Calculations on trigonal GeGaAsS (space group P3m1, #156) with rev-vdW-DF2 yield a C13 of 16.76 GPa, a C33 of 25.73 GPa, a C44 of 12.36 GPa and a Poisson's ratio (Hill) of 0.233.

Calculations on TaNiCu (space group P-6m2) with PBEsol yield a C13 of 119.7 GPa, a C33 of 398.5 GPa, a C44 of 57.93 GPa, an orientationally averaged unscreened plasma frequency of 5.725 eV, an ab-plane unscreened plasma frequency of 5.251 eV and a Drude plasma frequency for light polarized along c of 6.573 eV.

Calculations on tetragonal ScRhPt₂ (space group P4/mmm, #123) with optB88-vdW yield a C13 of 153.2 GPa, a C33 of 300.8 GPa, a C44 of 125.0 GPa, a Poisson's ratio (Hill) of 0.286, a longitudinal wave velocity of the polycrystalline aggregate of 4.865 km/s and a transverse acoustic velocity v_T in polycrystalline form of 2.662 km/s.

Calculations on tetragonal BeZn₂CdSe₄ (space group P4̄2m, #111) with PBEsol yield a C13 of 51.83 GPa, a C33 of 85.75 GPa, a C44 of 36.58 GPa, a Poisson's ratio (Hill) of 0.312, a longitudinal wave velocity of the polycrystalline aggregate of 4.358 km/s and a transverse acoustic velocity v_T in polycrystalline form of 2.276 km/s.

With HSE12s, we obtain for tetragonal Y₂ZnAl (space group P4/mmm, #123) a C13 of 47.64 GPa, a C33 of 100.3 GPa, a C44 of 66.08 GPa, a Poisson's ratio (Hill) of 0.214, a longitudinal wave velocity of the polycrystalline aggregate of 5.068 km/s and a transverse acoustic velocity v_T in polycrystalline form of 3.058 km/s.

Calculations on tetragonal TiZrInGa (space group P4mm, #99) with PBEsol yield a C13 of 78.78 GPa, a C33 of 180.5 GPa, a C44 of 88.26 GPa, an orientationally averaged unscreened plasma frequency of 4.104 eV, an ab-plane unscreened plasma frequency of 4.659 eV and a Drude plasma frequency for light polarized along c of 2.666 eV.

Calculations on tetragonal Hf₂TaAl (space group P4/mmm, #123) with PBEsol yield a C13 of 122.3 GPa, a C33 of 156.7 GPa, a C44 of 103.8 GPa, an orientationally averaged unscreened plasma frequency of 4.231 eV, an ab-plane unscreened plasma frequency of 3.944 eV and a Drude plasma frequency for light polarized along c of 4.753 eV.

With rVV10, we obtain for trigonal AlPSiS (space group P3m1, #156) a C13 of 13.65 GPa, a C33 of 35.82 GPa, a C44 of 8.34 GPa and a Poisson's ratio (Hill) of 0.257.

Calculations on rhombohedral Au₃TaSSe₃ (space group R3m, #160) with PBEsol yield a C13 of 27.25 GPa, a C33 of 58.64 GPa, a C44 of 22.73 GPa, a Poisson's ratio (Hill) of 0.283, a longitudinal wave velocity of the polycrystalline aggregate of 2.757 km/s and a transverse acoustic velocity v_T in polycrystalline form of 1.516 km/s.

Calculations on rhombohedral CaLa₂ZrO₆ (space group R3̄, #148) with SG4 yield a C13 of 39.60 GPa, a C33 of 139.2 GPa, a C44 of 48.66 GPa, a Poisson's ratio (Hill) of 0.260, a longitudinal wave velocity of the polycrystalline aggregate of 5.526 km/s and a transverse acoustic velocity v_T in polycrystalline form of 3.146 km/s.

Calculations on tetragonal ScPtCd (space group I4mm, #107) with PBEsol yield a C13 of 85.56 GPa, a C33 of 163.5 GPa, a C44 of 61.43 GPa, an orientationally averaged unscreened plasma frequency of 3.875 eV, an ab-plane unscreened plasma frequency of 4.405 eV and a Drude plasma frequency for light polarized along c of 2.498 eV.

Calculations on trigonal TiReSSe₃ (space group P3m1, #156) with rVV10 yield a C13 of 20.98 GPa, a C33 of 49.34 GPa, a C44 of 16.62 GPa, a highest spin magnetic moment among all atomic sites of 0.621 μB and a Poisson's ratio (Hill) of 0.359.